First-principles data

DD-RSH-CAM predicts that Al1 O6 Sc1 W1 (P-31c, trigonal) has a calculated smallest valence-to-conduction band gap at the same k-point of 5.447 eV.

r2SCAN meta-GGA predicts that diindium sulfide (Cmcm, orthorhombic) (biaxially strained by -3% in the (001) plane) (remark: doubtful) has a strain energy per atom of 20.27 meV per atom.

LAK gives B2 Ba1 O6 Sn1 (R-3, rhombohedral) a calculated bandgap energy of 4.67 eV.

DSH predicts that Al1 Ba1 Ga1 Se6 Si1 (P1, triclinic) has a calculated bandgap energy of 3.66 eV.

r2SCAN meta-GGA gives NH4At (Imm2) (-2% biaxial strain in the (001) plane) a mean clamped-ion dielectric constant of 3.122 and a long-wavelength refractive index n∞ averaged over polarisation directions of 1.767.

HSE06 hybrid DFT predicts that ordered MgS0.2Se0.8 (I4/mmm, tetragonal) (biaxially strained by -0.75% in the (001) plane) has a calculated bandgap energy of 2.82 eV.

r2SCAN meta-GGA gives Au2 Ga1 Sr1 (R-3m, rhombohedral) an incompressibility of 63 GPa.

MACE-MPA-0 (machine-learned potential) gives In2 Ni1 Pd1 Ti2 Zn2 (P-4m2, tetragonal) (in the Zr2PdNiZn2In2 lattice) a min. optical phonon freq. at Γ (imag. as negative) of -34.28 cm⁻¹.

optB88-vdW+SOC gives LiRuF6 (P312) a magnetic moment of 0.37 μB per atom.

DFT (PBEsol) predicts that Cu1 Ge1 Hf4 N2 (P-6m2, hexagonal) (remark: without LO-TO splitting) has a highest optical phonon frequency at Γ of 529 cm⁻¹.

DFT (PBEsol) gives Cd3 In2 S8 Zn2 (F222, orthorhombic) a conduction-band effective mass of 0.15 m_0.

HISS predicts that As2 Br1 Cl1 Sr4 (P2/m, monoclinic) (biaxially strained by -1% in the (100) plane) has a calculated bandgap energy of 2.22 eV.